Task: estimate the r²SCAN result for the bound S–vacancy pair, with the vacancy on the C site, in Mo2C (space group Pbcn) (S adjacent to 6 Mo).
Answer: lowest of the three local vibrational mode energies of S (host atoms fixed) 46 meV, S LVM energy (middle of 3 modes, fixed host) 55 meV and highest S vibrational frequency ħω in the rigid-lattice approximation 55 meV

Task: estimate the r²SCAN result for interstitial sulfur (S_{i}) diffusion in Al3Nb (space group I4/mmm) (highest-energy transition state of 3D migration, S with 4 Al and 2 Nb neighbors, host Al off-site).
Answer: ħω of S (softer of two modes perpendicular to the path, fixed host) 33 meV and ħω of S (stiffer of two modes perpendicular to the path, fixed host) 60 meV